## scheelite-type BaO₄W, neutral tungsten vacancy (V_W), 24-atom cell
DFT (LDA) results
net spin moment of the cell: 6 μB
largest spin moment on one atom: 1.471 μB

## CuSiSr₂ (R3m, No. 160), neutral strontium vacancy (V_Sr) (site 2 of 2), 28-atom cell, from the pure elements
DFT-PBEsol results
formation energy: 2.22 eV

## AsGaIn₄P₄ (010) surface (Imm2, No. 44), 4.1 Å film
DFT-PBEsol results
ionization potential: 5.23 eV

## ordered Ta₀.₂₅Nb₀.₇₅Ir₂ (P1, No. 1)
DFT (LDA) results
density of states within about 0.4 eV of the Fermi level: 0.707 states/eV per atom

## KMnO₄ (001) surface (Pnma, No. 62), 7.4 Å film
LDA+U results
computed band gap: 2.37 eV

## Al₂CuRu (Fm-3m, No. 225), cadmium incorporated on the aluminum sublattice (Cd_Al), 1 in 16
DFT (LDA) results
density of states within about 0.4 eV of the Fermi level: 0.413 states/eV per atom

## Ge₂Si₅ (I-4m2, No. 119)
GFN1-xTB (tight binding) results
computed widest gap near the Fermi level: 0.381 eV
computed gap between filled and empty levels: 0.381 eV

## Cd₈S₇SeTe₂Zn₂ (C2, No. 5)
Stillinger-Weber (force field) results
bulk modulus: 61 GPa

## Co₄Ni₂Pt (Cm, No. 8)
EAM (force field) results
volume: 11.7 Å³ per atom

## InPdTi (P6₃/mmc, No. 194), neutral interstitial nitrogen atom (Nᵢ), 36-atom cell, from the pure elements
optB88-vdW results
remark: doubtful: it includes the strain energy of another functional's geometry
formation energy: -0.14 eV

## Mo4S5Se2Te, neutral Te-on-Se antisite (site 2 of 2) in a sheet, 36-atom cell
HISS results
remark: doubtful
ionization potential: 5.76 eV

## PtSe₂Te₂Zr (P-3m1, No. 164)
DFT (LDA) results
density of states within about 0.4 eV of the Fermi level: 0.331 states/eV per atom

## Ca₅F₂N₄Ta (Amm2, No. 38)
DFT-r2SCAN results
remark: doubtful: a missing or small moment may come from starting with too little spin, or none
density of states within about 0.4 eV of the Fermi level: 0.197 states/eV per atom

## GeO₄Zr (I4₁/a, No. 88), calcium incorporated on the zirconium sublattice (Ca_Zr), 1 in 4
r2SCAN+D3(BJ)-ATM results
computed widest gap near the Fermi level: 4.298 eV
computed gap between filled and empty levels: 0.000 eV

## CaGeLi₂ (110) surface (Fm-3m, No. 225), 11.6 Å film
DFT-r2SCAN results
work function: 2.89 eV

## Cr₂NbSe₆ (C2/m, No. 12), isolated sheet, 1 layer
vdW-DF2 results
remark: doubtful: it includes the strain energy of another functional's geometry
formation energy: -0.49 eV per atom

## Cu₂Ga₂SeTe₃ (C2, No. 5)
DFT-HSE06 results
computed widest gap near the Fermi level: 1.309 eV
computed gap between filled and empty levels: 1.309 eV

## BaCd (110) surface (Pm-3m, No. 221), 14.7 Å film
DFT-PBEsol results
surface energy: 0.49 J/m²

## InLaZn (C2/m, No. 12)
DFT-PBEsol results
bulk modulus: 58 GPa

## Al5AsSb4 (Imm2), (100) surface, 6.4 Å film
DFT-r2SCAN results
ionization potential: 5.26 eV

## O₁₂VW₄ (I4/mmm, No. 139), neutral oxygen vacancy (Vac_O) (2-fold site), 34-atom cell
DFT-PBEsol results
density of states within about 0.4 eV of the Fermi level: 0.279 states/eV per atom
spin polarisation near the Fermi level: 2.96 %
net spin moment of the cell: 1.994 μB
largest spin moment on one atom: 1.722 μB

## CuInTe₂ (R3m, No. 160), neutral tellurium vacancy (V_Te) (next to 3 Cu and 1 In), 28-atom cell, from the pure elements
DFT-r2SCAN results
formation energy: 1.37 eV

## CsHgRbTe (F-43m, No. 216), arsenic incorporated on the tellurium sublattice (As_Te), 1 in 8
DFT-r2SCAN results
net spin moment of the cell: 1 μB

## Ba2Ir3O9 (I23)
BEEF-vdW results
density of states within about 0.4 eV of the Fermi level: 0.634 states/eV per atom